DFT results

At the DFT-LDA level, tetragonal Al$_{2}$TeSe$_{4}$ [I4/m] (remark: without LO-TO splitting) shows an ω$_{max}$(Γ) of 414 1/cm.
According to SevenNet-l3i5 (machine-learned potential), tetragonal Pb$_{2}$SSe [I4$_{1}$/amd] (at 3 GPa) (remark: without LO-TO splitting) has an ω$_{max}$(Γ) of 178 1/cm.
At the HSE06+D3 level, LuHBr2 [P63/mmc] (remark: without LO-TO splitting) shows an ω$_{max}$(Γ) of 1173 1/cm.
At the r2SCAN meta-GGA level, trigonal InAl$_{3}$B$_{2}$Sb$_{6}$ [P3m1] (remark: without LO-TO splitting) shows an ω$_{max}$(Γ) of 543 1/cm.
According to SevenNet-0 (machine-learned potential), rhombohedral Cd$_{2}$Zn$_{3}$Se$_{4}$Te [R3m] (on the lattice of Mg2Zn3Se4Te) (remark: without LO-TO splitting) has an ω$_{max}$(Γ) of 214 1/cm.
At the PET-OMat-S+D3(BJ) (machine-learned potential) level, triclinic LiGaGeSeS$_{3}$ [P1] (remark: without LO-TO splitting) shows an ω$_{max}$(Γ) of 400 1/cm.
At the PET-OMat-S (machine-learned potential) level, tetragonal Ti$_{8}$Fe$_{3}$Ni [P422] (on the lattice of Zr8Fe3Ni) (remark: without LO-TO splitting) shows an ω$_{max}$(Γ) of 246 1/cm.
According to HSE06 hybrid DFT, tetragonal Ga$_{5}$P$_{4}$Sb [I$\bar{4}$m2] (remark: without LO-TO splitting) has an ω$_{max}$(Γ) of 379 1/cm.
According to r2SCAN meta-GGA, monoclinic NbP$_{2}$ [C2/m] (+1.2% uniaxial strain along [010]) (remark: without LO-TO splitting) has an ω$_{max}$(Γ) of 441 1/cm.
According to SevenNet-0 (machine-learned potential), trigonal LiSrCuF$_{6}$ [P312] (+0.75% uniaxial strain along [1-100]) (remark: without LO-TO splitting) has an ω$_{max}$(Γ) of 437 1/cm.
According to DFT (PBEsol), monoclinic CsRb$_{5}$Au$_{2}$Br$_{4}$ [C2/m] (remark: without LO-TO splitting) has an ω$_{max}$(Γ) of 88 1/cm.
At the HSE06 hybrid DFT level, CoAgTe4 [P2/m] (at 0.5 GPa) (remark: without LO-TO splitting) shows an ω$_{max}$(Γ) of 258 1/cm.